Calculated properties

tetragonal (P42/nmc) HfO2 with N on 3.12% of the anion sites and H on 3.12% of the anion sites, stress-free, Hf32O60N2H2 cell | r2SCAN+rVV10 | volume/cation 32.90 Å3
polar orthorhombic ZrO2 (space group 29) with cation-site Be at 3.12% and compensating O vacancies on 1.56% of the O sublattice, (111) epitaxial film, biaxial strain of 0%, alloy modelled by one Zr31BeO63 SQS, spatially uniform switching where the spacer layers turn polar and the polar layers turn into spacers | r2SCAN+rVV10 | volume per cation site at the transition state 33.85 Å3 | calculated Eg (at the transition state) 4.4 eV
AlN in the flat-layer P6_3/mmc-type hexagonal structure (planarity imposed), with Zn on 8.33% and Sn on 8.33% of cation sites, unstressed, disorder represented by a single Al40Zn4Sn4N48 quasirandom cell | r2SCAN+rVV10 | volume/cation 20.52 Å3 | c/a 1.289
polar orthorhombic Hf0.5Zr0.5O2 (space group Pca2_1) with 3.12% of the cations replaced by Sr and 3.12% by W, zero external stress, single Hf15Zr15SrWO64 SQS cell, lowest-lying free (unconstrained) switching path found, 32-f.u. cell | r2SCAN+rVV10 | volume per cation site at the transition state 33.68 Å3 | calculated Eg (at the transition state) 3.3 eV
La-P co-doped Pbcn HfO2 (3.12 cat.% La, 3.12 cat.% P), unstressed, disorder represented by a single Hf30LaPO64 quasirandom cell | r2SCAN+rVV10 | volume/cation 36.44 Å3
polar orthorhombic Hf0.5Zr0.5O2 (space group Pca2_1) with 3.12% of the cations replaced by La and 1.56% of the anions replaced by F, unstressed, one Zr16Hf15LaO63F SQS, uniform polarization inversion, polar → tetragonal → reversed polar | r2SCAN+rVV10 | volume per cation site at the transition state 33.98 Å3 | calculated Eg (at the transition state) 4.8 eV
Ca+Hf co-substituted rocksalt Al0.67Sc0.33N (cation-site fractions: 4.17% Ca, 4.17% Hf), unstressed, disorder represented by a single Al28Sc16Hf2Ca2N48 quasirandom cell | r2SCAN+rVV10 | volume/cation 19.52 Å3